HSE06 on r2SCAN geometries gives an O atom (bonded to 2 Ga and 1 Zn; 3.07 Å from the defect) at interstitial H (charge -1; as a hydroxyl; nearest metals Ga at 2.4 Å, Ga at 2.5 Å, Ga at 2.5 Å, Ga at 2.6 Å and Zn at 2.6 Å) in a-Ga-Zn-O (cation ratio Ga:Zn = 5:1) (remark: such values missed their lab check; a learned potential made the glass; metals trap two of the electrons; includes a lasting rearrangement of the glass) a ¹⁷O quadrupole coupling C_Q (eQV_zz/h) of 5.13 MHz.
HSE06 on r2SCAN geometries predicts that an O atom (bonded to 2 Ga and 1 Zn; 2.61 Å from the defect) at interstitial H (charge -1; as H on metal; nearest metals Ga at 1.6 Å, Zn at 1.8 Å, Ga at 2.8 Å, Ga at 2.9 Å and In at 3.1 Å) in amorphous In-Ga-Zn-O (In:Ga:Zn = 1:4:1) (remark: such values missed their lab check; a learned potential made the glass; usually not the lowest form at this charge; includes a lasting rearrangement of the glass) has a ¹⁷O quadrupole coupling C_Q (eQV_zz/h) of 4.81 MHz.
HSE06 on r2SCAN geometries gives an O atom (bonded to 3 Ga and 1 Zn; 3.32 Å from the defect) at an O vacancy (charge +2; the missing O was bonded to 2 Ga and 1 Zn; nearest metals Zn at 1.8 Å, Ga at 2.0 Å, Ga at 2.4 Å, Ga at 3.0 Å and Zn at 3.2 Å) in a-Ga-Zn-O (cation ratio Ga:Zn = 1:1) (remark: such values missed their lab check; a learned potential made the glass) a ¹⁷O quadrupole coupling C_Q (eQV_zz/h) of 3.03 MHz.
LAK on r2SCAN geometries predicts that an O atom (bonded to 1 Ga and 3 Zn; 3.29 Å from the defect) at an O vacancy (charge 0; the missing O was bonded to 1 Ga and 3 Zn; nearest metals Zn at 1.4 Å, Ga at 1.7 Å, Zn at 2.5 Å, Zn at 2.7 Å and Zn at 2.8 Å) in a-Ga-Zn-O (cation ratio Ga:Zn = 1:2) (remark: such values missed their lab check; a learned potential made the glass; the sign means little, as η is near 1) has a ¹⁷O quadrupole coupling C_Q (eQV_zz/h) of -2.33 MHz.
HSE06 on r2SCAN geometries gives an O atom (bonded to 1 In and 2 Ga; 3.13 Å from the defect) at an O vacancy holding two H (charge +2; as one H on metal and a hydroxyl; the missing O was bonded to 1 In and 2 Ga; nearest metals Ga at 1.9 Å, Ga at 2.2 Å, In at 2.8 Å, In at 3.4 Å and In at 3.5 Å) in amorphous In-Ga-Zn-O (In:Ga:Zn = 3:1:1) (remark: such values missed their lab check; a learned potential made the glass) a ¹⁷O quadrupole coupling C_Q (eQV_zz/h) of 5.82 MHz.
LAK on r2SCAN geometries gives an O atom (neighbours Zn at 1.92 Å (which has 3 O), In at 2.10 Å (5 O), Zn at 2.11 Å (5 O), In at 2.19 Å (5 O); 2.94 Å from the defect) at an O vacancy holding one H (charge +1; as H on metal; the missing O was bonded to 1 In and 3 Zn; nearest metals Zn at 1.9 Å, Zn at 1.9 Å, In at 2.4 Å, Zn at 2.8 Å and In at 3.0 Å) in amorphous In-Zn oxide (In:Zn = 1:2) (remark: such values missed their lab check; a learned potential made the glass; includes a lasting rearrangement of the glass) a ¹⁷O quadrupole coupling C_Q (eQV_zz/h) of 1.19 MHz and a quadrupolar asymmetry of 0.72.
r²SCAN predicts that an O atom (bonded to 4 In; 2.87 Å from the defect) at an O vacancy with one H 3.4 Å away (charge -1; as H on metal; the missing O was bonded to 3 In and 1 Zn; the metals nearest to the vacant site are In at 1.7 Å, In at 2.0 Å, In at 2.4 Å, In at 2.5 Å and Zn at 3.7 Å) in amorphous In-Zn oxide (In:Zn = 5:1) (remark: such values missed their lab check; a learned potential made the glass; the structure isn't a minimum in HSE06; it may ionize in a larger cell; metals trap two of the electrons, and in HSE06 such forms are almost never as stable as charge +1) has a ¹⁷O quadrupole coupling C_Q (eQV_zz/h) of -3.36 MHz and a quadrupolar asymmetry of 0.87.
r2SCAN with semicore states predicts that an O atom (bonded to 2 In and 1 Ga at 1.84 to 2.14 Å) in amorphous In-Ga-Zn-O (In:Ga:Zn = 10:1:1) (undefected host, quenched structure no. 5) (remark: such values missed their lab check; a learned potential made the glass) has a ¹⁷O quadrupole coupling C_Q (eQV_zz/h) of 4.67 MHz.